At the vdW-DF level, a (100)-oriented surface of Sn2SSe in Pmn2_1 (4.1 Å thick) (remark: doubtful: it includes the strain energy of another functional's geometry) shows a surface energy γ of 0.25 J/m2. At the RPBE level, a (11-20)-oriented surface of Al2PAs in R3m (15.8 Å thick) (remark: doubtful: it includes the strain energy of another functional's geometry) shows a surface energy γ of 0.67 J/m2. At the HSE06@PBE level, La3YO6 in P3m1 shows a calculated largest spacing between adjacent energy levels near the Fermi level of 5.722 eV and a calculated energy gap between occupied and unoccupied states of 5.722 eV. According to LAK, a neutral vacancy on the nitrogen sublattice (V_N) (site 3 of 8) in SnGeSi4N8 in Pm (simulation box of 28 atoms) (remark: doubtful) has a net spin magnetic moment per cell of 0.500 μB and a largest local spin magnetic moment μ_spin of 0.071 μB. According to rSCAN, a neutral Si vacancy (site 2 of 2) in GeSi3O8 in Cmmm (24-atom cell) has a calculated largest spacing between adjacent energy levels near the Fermi level of 4.361 eV and a calculated energy gap between occupied and unoccupied states of 0.000 eV. At the RPBE level, a neutral S-on-Ge antisite in GeS2 in I-42d (24-atom cell, Ge-rich) (remark: doubtful: it includes the strain energy of another functional's geometry) shows a formation enthalpy of 3.87 eV. At the DFT-PBE level, titanium monosilicide in Cmmm (at a (100) biaxial strain of +1.2%) shows a DOS within ~0.4 eV of EF of 0.604 states/eV per atom. According to DFT-PBE, a (11-20)-oriented surface of MgPtO2 in R-3m (7.4 Å thick) has a surface energy γ of 0.85 J/m2. At the HSE06@PBE level, a (0001)-oriented surface of alpha-quartz germanium(IV) oxide in P3_221 (5.7 Å thick) shows an electron affinity χ of 5.65 eV. According to PBE+D3, the (100) surface of Ga3N2As in I-4m2 (5.3 Å film) (remark: doubtful: it includes the strain energy of another functional's geometry) has a surface energy γ of 1.11 J/m2. According to DFT (LDA), a sheet of ZrTiTe2Se2 has a work function Φ of 5.20 eV. According to r²SCAN+D3(BJ), In4Te2SeS in Cm has a harmonic mean of the directional hole effective masses of 0.207 m_e. According to DFT-PBEsol, BST 50/50 in Fm-3m has a CBM effective mass of 0.55 m_e. According to optB88-vdW, a (110)-oriented surface of tetragonal tungsten silicide in I4/mmm (11.3 Å thick) has a work function Φ of 4.51 eV. In experiments on WSi2 (I4/mmm), the work function is 4.7 eV (300 K). At the DFT-PBE level, BaSrTiPbO6 in Cm shows an E_form of -2.38 eV/atom. According to DFT (r2SCAN), a (100)-oriented surface of beta-lithium metagallate (8.1 Å thick) has an average nearest-neighbour interatomic distance of 1.807 Å, a film thickness t from the outermost nuclear positions of 6.297 Å and a separation of the closest pair of atoms of 1.762 Å.